DFT results

crystal, space group, system, observed, functional, remark, result
InZrHf2, No. 123, -, -, DFT (PBEsol), -, elastic constant C13 92.49 GPa; elastic constant C33 128.2 GPa; elastic constant C44 73.00 GPa; Poisson's ratio (Hill average) 0.303; longitudinal speed of sound in a polycrystal 3.967 km/s; transverse speed of sound in a polycrystal 2.107 km/s
Ga2RhV5, No. 115, -, -, r2SCAN meta-GGA, doubtful, resistivity from phonons at 300 K (in the basal plane) 82.06 μΩ cm; resistivity from phonons at 300 K (along c) 166.7 μΩ cm; electron-phonon coupling constant λ 0.281; electrons' mean free path at 300 K 3.681 nm
HgPb3S2Te2, Cm, -, -, r2SCAN meta-GGA, -, formation energy -0.4 eV per atom
L21 GaMnFe2, -, -, -, r2SCAN meta-GGA, not the ground state, net magnetic moment 2.0 μB per atom
Al3In2P4Sb, No. 160, -, -, r²SCAN+D3(BJ), -, formation energy -0.4 eV per atom
ZnCu2SiS4, No. 31, -, -, PET-OMAD-S (machine-learned potential), -, formation energy -0.6 eV per atom
Mn2As, No. 129, -, "ordered moment = 3.5 μB (Cu2Sb (C38) type, for Mn, 298 K, B site, neutron diffraction)", r2SCAN meta-GGA, -, density of states within about 0.2 eV of the Fermi level 0.524 states/eV per atom; spin polarisation near the Fermi level -9.62 %; largest spin moment on one atom 4.024 μB
Ti4O2PSe, No. 187, -, -, r2SCAN meta-GGA, -, volume 13 Å³ per atom
W2Zr2C3, No. 166, -, -, DFT (PBEsol), -, resistivity at 300 K 51 μΩ cm
Zn7S2Se3Te2, No. 160, -, -, r²SCAN+rVV10, -, formation energy -0.8 eV per atom
Sr4As, No. 221, keeping the Ba4As lattice, -, r2SCAN meta-GGA, doubtful, resistivity at 300 K 172 μΩ cm
Sc2SbS, No. 166, -, -, SCAN, -, density of states within about 0.2 eV of the Fermi level 0.458 states/eV per atom; mean Fermi velocity 4.807 10⁵ m/s
LiIn4F5, I4/m, -, -, r²SCAN+rVV10, -, theoretical smallest direct gap 0.785 eV
Co2SiGe3, No. 224, -, -, r2SCAN meta-GGA, -, theoretical band gap 0.0 eV
AgAu2TlTiS4, P-42m, -, -, DFT (PBEsol), -, bulk modulus 51 GPa
Ag4HClBr2, P2/m, -, -, DFT-LDA, -, density of states within about 0.2 eV of the Fermi level 0.019 states/eV per atom